{"compound": "U₃Sb₄Te₂", "space_group": "Immm", "method": "DFT-PBE", "formation enthalpy [eV per atom]": -0.33}
{"compound": "HfTh₂ZnP₂N₈", "space_group": "C2", "method": "DFT-PBEsol", "formation enthalpy [eV per atom]": -1.19}
{"compound": "Mo₂ZnLi₂O₅", "space_group": "Cm", "method": "r²SCAN+U", "formation enthalpy [eV per atom]": -1.97}
{"compound": "Y3Mn2As2F7", "space_group": "Immm", "method": "r²SCAN+U", "formation enthalpy [eV per atom]": -3.14}
{"compound": "Mn₄Cr₃C₃", "space_group": "P6₃mc", "method": "DFT-PBE", "formation enthalpy [eV per atom]": -0.08}
{"compound": "CuAg₂PS₄", "space_group": "Pmn2₁", "method": "r²SCAN+rVV10", "formation enthalpy [eV per atom]": -0.28}
{"compound": "PtHgSe₂", "space_group": "C2/m", "method": "r²SCAN+rVV10", "formation enthalpy [eV per atom]": -0.30}
{"compound": "FeNaO₂", "space_group": "R3", "lab value": "Na2Fe2O4 (phase not stated): formation enthalpy = -1330.5 kJ/mol (298 K)", "method": "r²SCAN+U", "formation enthalpy [eV per atom]": -1.72}
{"compound": "Co2HfSi", "space_group": "Pnma", "method": "r²SCAN+rVV10", "formation enthalpy [eV per atom]": -0.55}
{"compound": "Hf₇Ca₂O₁₆", "space_group": "R3̄", "method": "DFT-r2SCAN", "formation enthalpy [eV per atom]": -3.74}
{"compound": "RuK₃O₄", "space_group": "P1̄", "method": "DFT-r2SCAN", "formation enthalpy [eV per atom]": -1.48}
{"compound": "Cu₂BiBS₄", "space_group": "I4̄2m", "method": "DFT-r2SCAN", "formation enthalpy [eV per atom]": -0.34}